DFT results

* protolysis of cyclopentadienyl(nitrosyl)nickel by HI in the gas phase, giving NiI(NO) and cyclopentadiene: ωB97X-D3(BJ) (remark: spin-contaminated) ΔrS(298 K, 1 bar) 35.2 J/(mol K), ΔZPE_rxn 9.4 kJ mol⁻¹
* non-polar orthorhombic (Pbcn) HfO2 with C on 1.56% of the anion sites and compensating vacancies on 1.56% of the O sites, fully relaxed Hf32CO62 supercell: r2SCAN+rVV10 (remark: not checked against measurements) relative energy (polar Pca2_1 phase = 0) 87.7 meV per formula unit
* Si0.5Ge0.5(100)(2×1) with two F per dimer (one on each atom), etch step F2(g) → F (on a further Ge and a further Si) + F (on the site's neighbour Si), with the surface's Ge-Si parted (the first reaction of F2 near the Ge-Si back bond of (*Ge)(*Si)(*SiF)GeF), at a site with one Ge that starts bonded to F at 1.75, Si at 2.40, Si at 2.47 and Ge at 2.44 Å, 1.22 nm² cell: r2SCAN+rVV10 (remark: this method missed its lab check on barriers; another bond may react more easily; one random arrangement of the alloy; the saddle may be that of another motion) intrinsic activation barrier (referenced to the adsorbed reactants) 0.07 eV, energy of the transition state with respect to the infinitely separated reactants -0.16 eV, Ea (reverse) 6.55 eV, overall forward barrier (maximum energy rise between any two states in reaction order) 0.07 eV
* clean monoclinic HfO2(-111) surface, F atom (in C2F3O2; bonded to C; one of 3 alike) of reacted CF3COOH (split into C2F3O2 (on Hf) and H (on O)), surface concentration Γ = 0.76 nm⁻²: r2SCAN+rVV10 (remark: other products may be lower) r(F-C) 1.33 Å, height h above the top non-H atom of the adsorbate-free slab 2.7 Å
* one rhenium atom on free-standing monolayer 1H-WSe2 with a vacancy of one tungsten and all its six selenium neighbours: r2SCAN+rVV10 (remark: this method missed its lab check; the empty opening is metastable) −ΔE_ads at the most stable site, relative to the free atom 7.73 eV, adsorption energy at the most stable site relative to bulk Re, negative if more stable than the bulk 0.23 eV, energy change from an adatom on the pristine sheet to the most stable site -6.91 eV
* hydroxylated (0001) surface of wurtzite ZnO with 5.6 bridging OH groups per nm², surface O atom (bonded to 3 Zn, and to In of the adsorbate; level with the adsorbate-free surface's top heavy atom) beside the adsorbed product of the step O-H* + InCp → O-In* + CpH, surface concentration Γ = 0.92 nm⁻²: HSE06 ΔSCF on r2SCAN+rVV10 geometries (remark: its lab check passed, but had no case like this; the slab has an unscreened polarization field; the slab's own field lowers the top's lines by roughly 0.2 eV against the substrate's; the product may have lower forms) EB(O 1s) (adsorbate-free surface E_vac = 0, calibrated to one experimental line) 532.24 eV, O 1s binding energy shift relative to the substrate peak -0.88 eV
* a-InGaZnO (In:Ga:Zn = 3:1:1), O atom (bonded to 4 In; 3.13 Å from the defect) at an O vacancy (charge 0; the missing O was bonded to 2 In and 1 Ga; nearest metals In at 1.4 Å, Ga at 1.8 Å, In at 2.9 Å, In at 3.3 Å and Zn at 3.5 Å): r2SCAN meta-GGA (remark: such values missed their lab check; a learned potential made the glass; includes a lasting rearrangement of the glass) ¹⁷O C_Q 2.39 MHz, electric-field-gradient (EFG) asymmetry η 0.51
* hydroxylated monoclinic ZrO2(-111), with 4.5 bridging OH per nm², C atom (bonded to H, 2 C and Ru, and to Zr of the surface) of intact adsorbed Ru(EtCp)2, coverage 0.75 per nm²: HSE06 ΔSCF on r2SCAN+rVV10 geometries (remark: not checked against measurements) core-level C 1s binding-energy shift (relative to C bonded to H, 2 C and Ru in gaseous Ru(EtCp)2, 1.43, 1.43 and 2.18 Å from its heavy neighbours) -0.68 eV
* NiAl (CsCl structure) Σ3 (111)[1-10] STGB containing Mg substituted for Ni, segregant areal density 3.52 nm^-2: r2SCAN meta-GGA (remark: the solute changed the boundary's structure) minimum Mg-Ni internuclear distance 2.59 Å, minimum Mg-Al internuclear distance 2.62 Å, change in grain boundary normal expansion with respect to the clean boundary 0.24 Å
* Os in P6_3/mmc, Mn diffusion by exchange with a vacancy, occupying the Os lattice site, associated with a missing Os atom: PBEsol on r2SCAN geometries magnetic moment of Mn at the transition state 0.94 μ_B
* substitutional Cl on a Si site at the tetragonal MoSi2(110)/bilayer-graphene coincidence interface, one solute atom per 0.71 nm², matched at 4:13 surface cells, rotated by 13.9°, graphene strained by 2.1% and 1.8%: RPBE+D4 (remark: not checked against measurements; an idealized interface, with no sites tried inside the graphene; its dispersion energy is unsure; its electronic state is unsure; the solute relaxes over 1 Å off that site) lowest segregation energy, referenced to a substitutional site in bulk MoSi2 (negative values favour segregation) -3.44 eV
* aqueous conversion of [Mo(C2H4NO2)(OH)3(H2O)] (distorted octahedral, triplet, ligand bound by 1 amine N and 1 carboxyl O) to [MoO(C2H4NO2)(OH)(H2O)2] (octahedral, singlet, ligand bound by 1 amine N and 1 carboxyl O), balanced by liquid water; ligand, in any protonation state: glycinate: LC-ωPBE-D3(BJ)/SMD//B3LYP-D4 with no outer waters (remark: not checked against measurements) ΔG° at 25 °C 31.1 kJ mol⁻¹
* hafnium carbide HfC in Fm-3m, Ta impurity, chemical potentials bounded by the elemental phases or spontaneous vacancy formation, competing compounds not considered: r2SCAN meta-GGA (remark: not checked against measurements) activation energy for interstitial diffusion at equilibrium under Hf-rich conditions, referenced to the most stable site 11.93 eV, activation energy for interstitial diffusion at equilibrium under C-rich conditions, referenced to the most stable site 13.38 eV
* antipolar o-Hf0.5Zr0.5O2 (Pbca) with 6.25% of cation sites occupied by Al and 6.25% by Ta, lattice-matched to the polar phase's (001) plane under +2% biaxial strain, own minimum-energy orientation, cation disorder from a single Hf14Zr14Al2Ta2O64 SQS: GGA-PBEsol (remark: not checked against measurements) total energy minus that of the monoclinic film 92.4 meV per formula unit
* alpha-Al2O3 in R-3c, Mg-on-Al substitution neighboring a F-on-O substitution, charge -1, spin 1/2, about C1 symmetry, nucleus: O with 4 Al at 1.85 to 2.02 Å, 2.02 Å from the atom with the most spin: PBEsol on HSE06 geometries (remark: this charge is never the stable one) a_iso(¹⁷O) -90.4 MHz, electron–nuclear dipolar coupling constant T for ¹⁷O (A∥ = A_iso + 2T) -4.51 MHz, e²qQ/h for ¹⁷O 2.33 MHz, atomic spin population (Voronoi partitioning) 0.043 electrons
* amorphous In-Ga oxide (In:Ga = 3:1), O atom (bonded to 3 In and 1 Ga; 3.86 Å from the defect) at an O vacancy (charge +2; the missing O was bonded to 2 In and 1 Ga; nearest metals Ga at 2.0 Å, In at 2.5 Å, In at 3.0 Å, In at 3.2 Å and Ga at 3.4 Å): r2SCAN meta-GGA (remark: not checked against measurements; a learned potential made the glass; includes a lasting rearrangement of the glass; without the cell's charged background, about 0.2 eV higher per unit of positive charge; with the core hole its sign may differ) initial-state O 1s core-level shift (CLS) from the mean O binding energy in the defect-free film 0.51 eV, initial-state O 1s core-level binding energy shift relative to the same atom in the defect-free structure 0.05 eV